Calculated properties

Sc₁₂MnCoTe₄ in P6̄2m, at 2 GPa | PBEsol | density of states within about 0.4 eV of the Fermi level: 1.001 states/eV per atom
InGaPAs in Pmm2 | PBEsol | lattice constant a: 4.050 Å | lattice constant b: 4.077 Å | lattice constant c: 5.799 Å | density: 5.036 g/cm³ | mean distance to the nearest neighbour: 2.449 Å
LiLu₂ZnIn₂ in P6̄m2 | PET-OMat-S (machine-learned potential) (remark: without LO-TO splitting) | highest zone-center phonon frequency: 386 cm-1
Sr₃Au₂ in R3̄, +2.25% [0001]/[112̄0] shear strain | PBEsol | density of states within about 0.4 eV of the Fermi level: 0.633 states/eV per atom | energy relative to the unstrained cell: 0.738 meV/atom | shear stress: 0.334 GPa
Hf2ZrNbO8 in Pmm2, +2.4% biaxial strain in the (010) plane | SCAN (remark: doubtful) | density of states within about 0.4 eV of the Fermi level: 0.255 states/eV per atom
In2CrO6 in P-31m, -3% uniaxial strain along [0001] | MACE-MPA-0+D3(BJ) (machine-learned potential) | volume: 11.8 Å³/atom
TaNb2Ru9 in P4/mmm, -1.6% uniaxial strain along [110] | PBE | lattice constant a: 3.862 Å | lattice constant c: 11.79 Å | density: 12.05 g/cm³ | mean distance to the nearest neighbour: 2.708 Å | shortest distance from Ta to its first shell of neighbours: 2.708 Å | longest distance from Ta to its first shell of neighbours: 2.757 Å
Mg₃Zn₂O₅ in R3̄m, at 2 GPa | PBE+U | hole mass (harmonic mean over directions): 1.322 m_e
HfWO5 in Pmma | r2SCAN | lowest optical phonon at the zone centre (negative if imaginary): -243.3 cm⁻¹
KMgSb in P4/nmm, biaxial ε∥ = -2%, (001) plane | LDA (remark: doubtful; without LO-TO splitting) | highest zone-center phonon frequency: 312 cm-1
PbGeCSi in R3m, at 8 GPa | PBEsol | change in volume: -7.201 %
α-LiAlO₂ in R3̄m | PET-OMat-S (machine-learned potential) (remark: without LO-TO splitting) | highest zone-center phonon frequency: 698 cm-1
Ag₃VO₄ in P1̄ | PBEsol (remark: doubtful: it relaxed to a cell whose proportions differ from the given one's by over 8%) | hole mass (harmonic mean over directions): 1.092 m_e
InGaZnO₄ in R3m, biaxial ε∥ = -1.2%, (0001) plane | PBEsol | strain normal to the (0001) plane: 1.154 %
In₃GaN₄ in P6₃mc | PBEsol | density: 6.796 g/cm³ | mean distance to the nearest neighbour: 2.023 Å | lattice constant a: 6.892 Å | lattice constant c: 5.586 Å | shortest distance from Ga to another atom: 1.941 Å
AgGaSeTe, 2D sheet, constrained to the InGaSeTe lattice | PBEsol | density of states within about 0.2 eV of the Fermi level: 0.673 states/eV per atom